| compound | symmetry | case | method | result |
|---|---|---|---|---|
| intermetallic YCoZn$_4$ | R3m | - | r²SCAN | formation enthalpy -0.2 eV per atom |
| HfFeSi (hafnium iron silicide) | P-62m | double counting: fixed, kelvin: 600 | r2SCAN+DMFT at 600 K with a fixed double counting | share of the density of states projected onto magnetic ions at the poorer gap edge in dynamical mean-field theory (0 if there is no gap or a wide band sets it) 0.00 % |
| (116) intermetallic Ta$_5$Re$_2$Os$_8$Al$_5$ surface | I4/mmm | - | r²SCAN | γ$_{surf}$ 3.4 J/m2 |
| RhMo$_2$Te$_4$ (rhodium molybdenum telluride) | P6$_3$/mmc | - | r2SCAN+rVV10 | mean atomic volume 24 Å3/atom |
| MgIBr | P3m1 | - | r2SCAN+rVV10 | mean atomic volume 30 Å3/atom |
| ScGa$_3$O$_3$ (scandium gallium oxide) | C2/m | - | r²SCAN | D$_{calc}$ 5.04 g/cm³; E$_{compound}$ − E$_{competing}$ phases 57 meV atom⁻¹; atomization energy per atom 5.09 eV per atom; DOS at the Fermi level 0.05 per eV per atom |
| ordered Ga$_{1.5}$Al$_{0.5}$O$_3$ | P2/m | - | r²SCAN | mean atomic volume 10 Å3/atom |
| Ca2SbF2 | I4/mmm | no spin | r²SCAN | calculated VBM–CBM gap 0.0 eV |